We ran DFT (r2SCAN) on monoclinic Hf4Nb2In3C3 [C2/c] and found that its average Bader volume per Hf atom is 14.0 Å^3, its average Bader volume per Nb atom is 15.0 Å^3, its average Bader volume per In atom is 25.8 Å^3 and its average Bader volume per C atom is 13.2 Å^3. When orthorhombic IrPd3Ge2 [Ibam] is calculated with DFT (r2SCAN), the interband contribution to ε_2 at 0.5 eV is 19, the interband contribution to ε_2 at 0.75 eV is 17, the interband contribution to ε_2 at 1 eV is 13, the interband contribution to ε_2 at 1.25 eV is 13, the interband contribution to ε_2 at 1.5 eV is 15 and the interband contribution to ε_2 at 2 eV is 28. We ran DFT (r2SCAN) on trigonal Zr6ON [P-31c] and found that its interband contribution to ε_2 at 3 eV is 13 and its interband contribution to ε_2 at 5 eV is 7.8. We ran GW (G0W0@r2SCAN) on Ag2CdGeS4 [I-42m] and found that its QP weight at the VBM is 0.75 and its Z(CBM) is 0.79. We ran r2SCAN+U+rVV10 on tetragonal Cs4CoO4 [I-42m] and found that its shortest Co–O bond length is 1.81 angstrom and its shortest Cs–O bond length is 2.73 angstrom. We ran r2SCAN shifted to the HSE06 gap on NaReO4 [I41/a] and found that its photon energy at which the direct absorption coefficient reaches 1 μm⁻¹ is 5.40 eV, its calculated absorption edge offset above E_g is 0.27 eV, its photon energy at which the direct absorption coefficient reaches 10 μm⁻¹ is 5.52 eV, its direct absorption coefficient at 589 nm is 0.00 per μm and its ideal solar cell efficiency for a 0.5 μm thick absorber with direct absorption only is 0.0 %. We ran DFT (r2SCAN) on orthorhombic Nd2MoN4 [Fddd] and found that its electron effective mass along the a axis is 0.24 m0, its electron effective mass along the b axis is 0.45 m0 and its electron mass parallel to the c-axis is 0.56 m0. We ran DFT (r2SCAN) on ScZrAs2 [R-3m] (remark: metallic, and in good metals electrons carry most of the heat) and found that its B/G ratio is 1.63, its longitudinal wave velocity is 5.80 km/s, its sound velocity v_T (shear mode) is 3.37 km/s, its mean sound velocity v_m is 3.74 km/s, its θ_Debye is 408 K and its minimum lattice contribution to the thermal conductivity is 0.94 W/m-K. When monoclinic C12H12CoO6 [P2_1/c] is calculated with r2SCAN+rVV10, the elastic shear modulus is 13.4 GPa, the Young's modulus is 35.2 GPa, the transverse contraction ratio is 0.31, the density is 1.79 g/cm3, the modulus of hydrostatic compression is 18.7 GPa and the elastic anisotropy index Aᵁ is 7.1. We ran DFT (r2SCAN) on ErFe2Si2 [I4/mmm] and found that its density of states at the Fermi level is 0.28 per eV per atom. When trigonal TaMoFe4 [P-3m1] is calculated with DFT (r2SCAN), the volume magnetization μ_0M is 1.40 T and the spin polarization at E_F is 19 %. We ran DFT (r2SCAN) on monoclinic Mg2PtSi2 [C2/m] and found that its 450 nm reflectance is 48 %, its 550 nm reflectance is 49 %, its 633 nm reflectance is 48 % and its 650 nm reflectance is 49 %.